First-principles data

1. L12 ScRh₃, lattice fixed to that of TaRh₃: PET-OMat-S (machine-learned potential) (remark: without LO-TO splitting) top zone-centre optical mode 251 cm⁻¹